Calculated properties

With r2SCAN+rVV10, we obtain for monoclinic C16H14Cl2Cu2N2O2 (P21/c) an electron density of states mass of 20 m_e, an effective density of conduction states at 300 K of 2.3e+21 per cm³, a distance to the next conduction band of 0.00 eV, a hole mass of 8.5 m_e, a hole mass within layers of 5.7 m_e and a hole density of states mass of 16 m_e.
With r2SCAN+rVV10, we obtain for monoclinic C9H13N5O5 (P21) an electron density of states mass of 17 m_e, an effective density of conduction states at 300 K of 1.7e+21 per cm³, a distance to the next conduction band of 0.00 eV, a hole mass of 27 m_e, a hole density of states mass of 17 m_e and an effective density of valence states at 300 K of 1.7e+21 per cm³.